{"formula": "rhombohedral LaAlO3", "sg": "R-3c", "case": "Co on Al's site, net spin 2 μB at charge 0 and 3 μB at charge -1, in a metastable form at charge 0", "xc": "DD-r2SCAN", "remark": "a lower electronic state was found; from an extrapolated curve; such barriers missed their lab check, and real ones can be far lower", "classical hole-capture energy barrier from the crossing of the configuration-coordinate curves, initial charge -1 [eV]": 0.33}
{"formula": "reaction Rh(cod)(Cp)* → Rh(cyclo[CCHCHCHCH])(cod)* + H* on Rh(211) precovered with 11.2 H per nm²", "case": "1.78 nm² cell, cod: 1,5-cyclooctadiene", "xc": "rev-vdW-DF2", "remark": "this method missed its lab check on clean surfaces' barriers", "transition-state energy referenced to the vapor-phase reactant [eV]": -1.24, "transition-state energy relative to that on the clean surface, both referenced to the gas phase [eV]": 1.45}
{"formula": "hydroxylated tetragonal SrTiO3(001) (SrO termination, reconstructed) with Sr-Sr bridging OH and lattice OH, after adsorbing 3.3 HF per nm²", "case": "removal of one surface atom as H2O(g), 1.21 nm² supercell", "xc": "r2SCAN+rVV10", "remark": "not checked against measurements; an upper bound", "minimum removal energy over the sites sampled, any ligands coming from the surface [eV]": 1.15}
{"formula": "monoclinic zirconia", "case": "C–Ca complex (C_O–Ca_Zr), charge -1, spin 1/2, on the O site with 3 Zr at a mean 2.09 Å, about C1 symmetry, nucleus: O with 4 Zr at 2.12 to 2.27 Å, 2.7 Å from the atom with the most spin", "xc": "r2SCAN on HSE06 geometries", "¹⁷O nuclear quadrupole coupling e²Qq/h [MHz]": -0.81, "net unpaired spin inside the atomic Voronoi polyhedron [electrons]": 0.014}
{"formula": "amorphous In-Ga-Zn oxide (In:Ga:Zn = 2:3:1)", "case": "O atom (bonded to 2 In and 1 Ga; 3.65 Å from the defect) at an O vacancy (charge 0; the missing O was bonded to 1 In and 2 Ga; nearest metals In at 1.6 Å, Ga at 1.8 Å, Ga at 2.1 Å, In at 2.9 Å and In at 3.6 Å)", "xc": "LAK on r2SCAN geometries", "remark": "such values missed their lab check; a learned potential made the glass", "¹⁷O quadrupolar coupling constant C_Q [MHz]": 3.69}
{"formula": "reaction Ru(MeCp)2* → Ru(cyclo[C(CH2)CHCHCHCH])(MeCp)* + H* on Ru(0001) precovered with 1.3 (MeCp) per nm²", "case": "supercell area of 1.59 nm²", "xc": "harmonic transition-state theory on rev-vdW-DF2", "remark": "this method missed its lab check on clean surfaces' barriers; may be too fast, as any rise to the separated fragments isn't counted", "200 °C forward rate constant, log10(k/s⁻¹)": 7.7, "300 °C forward rate constant, log10(k/s⁻¹)": 8.7, "400 °C forward rate constant, log10(k/s⁻¹)": 9.4}
{"formula": "GaN(10-10), with one F on each top Ga and one H on each top N", "case": "recoil ejection of F from the surface, kick along the outward normal to the F atom, which has 1 F-Ga bond to the surface and is outermost, 0.99 nm² cell at 0 K, one trajectory after a recoil of 6.153 eV", "xc": "r2SCAN molecular dynamics", "perpendicular kinetic energy E⊥ of F at 7.09 fs [eV]": 4.82, "perpendicular kinetic energy E⊥ of F at 15.47 fs [eV]": 3.12, "perpendicular kinetic energy E⊥ of F at 24.47 fs [eV]": 2.00, "perpendicular kinetic energy E⊥ of F at 37.97 fs [eV]": 1.25, "perpendicular kinetic energy E⊥ of F at 52.97 fs [eV]": 0.89, "perpendicular kinetic energy E⊥ of F at 69.47 fs [eV]": 0.71}
{"formula": "(111) face of bare aluminum", "case": "ordered monolayer of the amine C4H11N (R-NH2 → RNH2*, R = butyl), 4.15 × 10¹⁴ molecules/cm², 2 per cell", "xc": "r2SCAN+rVV10 on rev-vdW-DF2 geometries", "remark": "not checked against measurements", "Φ_bare [eV]": 4.15}
{"formula": "monoclinic HfO2", "sg": "P21/c", "case": "Ca on Hf's site next to S on O's site, in its lowest form at each charge", "xc": "DFT-HSE06", "remark": "not checked against measurements", "relaxation volume in charge state +2 with the Fermi level at the valence band maximum [Å3]": 15.7, "Ω_rel for q = +2 with EF at the conduction-band minimum [Å3]": 15.8, "biaxial strain coefficient of the formation energy ((001) plane, tensile strain positive) in charge state +2, Fermi energy at the valence-band maximum [meV/%]": -341, "dE_f/dε (uniaxial stress ∥ [100], tensile ε > 0, q = +2, EF = E_VBM) [meV/%]": -114}
{"formula": "Ir3 Li1", "sg": "Imm2", "case": "monocrystalline with (100) top facet, current flow in the plane of that facet and normal to [001], zero surface specularity", "xc": "r2SCAN + a Boltzmann size-effect model", "remark": "not checked against measurements; its bulk resistivity comes from a calculation that missed its lab check", "electrical resistivity as a 5 nm thin film at 295 K [μΩ cm]": 33.5, "electrical resistivity as a 10 nm thin film at 295 K [μΩ cm]": 28.2, "electrical resistivity as a 20 nm thin film at 295 K [μΩ cm]": 25.4}
{"formula": "zinc-blende ZnTe", "case": "Fe substitutional on Zn, spin-polarized, total moment 4 μB at charge state 0 and 3 μB at charge state -1", "xc": "DFT-r2SCAN", "remark": "this method missed its lab check", "trap level Et − Ev (0/-1) [eV]": 1.30, "trap depth Ec − Et (0/-1) [eV]": 0.50}
{"formula": "the aqueous cleavage of the Ge-F bond of [GeF4-F]⁻ by water (helped by HF)", "case": "3 further explicit waters, etchant at 1 mol/L, associative path", "xc": "ωB97M-V/C-PCM//B3LYP-D4", "remark": "this method missed its lab check", "largest free energy barrier at 25 °C measured from the reactants or any preceding on- or off-pathway minimum [kJ mol⁻¹]": 64.8, "log10 k (Eyring, per bond, k in s⁻¹, 25 °C, 1 M etchant)": 1.4}
{"formula": "HO2⁻-mediated oxidation of the Si-Si bond of SiH3-SiH3 (cluster model for Si) in water", "case": "explicit solvation by 2 extra waters, 1 molar etchant, oxidation in more than one elementary step", "xc": "DLPNO-CCSD(T)/CBS//B3LYP-D4 plus ωB97M-V/SMD solvation", "remark": "this method missed its lab check", "Gibbs free energy of the reactant complex relative to the separated reactants at 25 °C [kJ mol⁻¹]": 32.7, "relative Gibbs energy of TS1 (Si-O formation, 25 °C, separated reactants taken as zero) [kJ mol⁻¹]": 33.9, "ΔG(INT) vs. separated reactants (bond intact, 25 °C) [kJ mol⁻¹]": 32.6, "free energy of the second transition state (formation of the Si-O bond with cleavage of the Si-Si and O-O bonds) with respect to the isolated reactants at 25 °C [kJ mol⁻¹]": 48.9, "ΔG of the product complex vs. separated reactants (25 °C) [kJ mol⁻¹]": -504.0}
{"formula": "Bi1 Sb1 Te3", "sg": "P2/m", "case": "Sn substitutional on Bi, ordered alloy", "xc": "DD-RSH-CAM", "remark": "this method missed its lab check", "maximum stable charge state [e]": 0.00, "lowest thermodynamically stable charge state [e]": -1}
{"formula": "the reaction SiCl2I2* → SiCl2I* + I* on Co/Si-terminated CoSi2(110)", "xc": "harmonic transition-state theory on r2SCAN+rVV10//rev-vdW-DF2", "remark": "the same calculation in rev-vdW-DF2 missed its lab check on barriers", "200 °C forward rate constant, log10(k/s⁻¹)": 9.4, "300 °C forward rate constant, log10(k/s⁻¹)": 10.0, "400 °C forward rate constant, log10(k/s⁻¹)": 10.5, "log10 of the backward rate constant in site⁻¹ s⁻¹ at 300 °C and unit coverages": -5.4, "log10 of the reaction probability per gas-surface collision at 300 °C": 0.0}
{"formula": "3R-molybdenum disulfide", "case": "Ni substitutional on Mo", "xc": "DFT-HSE06", "remark": "a charge may not be stable; this method missed its lab check", "lowest thermodynamically stable charge state [e]": -2}